Simulation summary

Formula  System  Functional  Remark  Result
OH/H-terminated Si(100)-(2×1) (one of each per dimer, all OH on the same side of the dimer row)  Cl atom (bonded to Ta; one of 5 alike) of intact adsorbed TaCl5, at a coverage of 0.85/nm²  r²SCAN+rVV10  -  d_Cl-Ta 2.35 angstrom; z − z(top heavy atom of the adsorbate-free surface) 0.5 angstrom
HfO$_2$ (amorphous, 6.7 surface OH per nm²)  Cl atom (bonded to Ta) of intact adsorbed TaCl5, at a coverage of 0.84/nm²  r²SCAN+rVV10  one small patch, and a learned potential made the glass; a bond of the surface opens  d_Cl-Ta 2.31 angstrom; z − z(top heavy atom of the adsorbate-free surface) 2.2 angstrom
hydroxylated α-Al$_2$O$_3$ (0001) facet with bridge-bonded OH at a surface concentration of 15.3/nm²  Cl atom (in Cl4Ta; bonded to Ta; accepting an H bond from O; one of 4 alike) of the adsorbed product of the step O-H* + TaCl5 → O-TaCl4* + HCl, at a coverage of 0.73/nm²  r²SCAN+rVV10  the product may have lower forms  d_Cl-Ta 2.40 angstrom; hydrogen-bond distance to the H of the donor O–H group 2.45 angstrom; z − z(top heavy atom of the adsorbate-free surface) 2.7 angstrom